First-principles data

We ran B3LYP-D4/C-PCM with 12 explicit outer waters on the [B(C$_{2}$H$_{3}$O$_{2}$)$_{2}$(OH)(H$_{2}$O)] species in an aqueous medium (tetrahedral, singlet, ligand bound by 2 carboxyl O; ligand, in any protonation state: acetate) and found that its average B–O(carboxyl) bond length is 1.484 Å, its mean boron–oxygen distance for coordinated OH⁻ is 1.434 Å, its mean B–O(aqua) distance is 1.501 Å, its n$_{HB}$ donated to outer-shell waters is 2 and its number of hydrogen bonds accepted from outer-sphere water molecules is 4.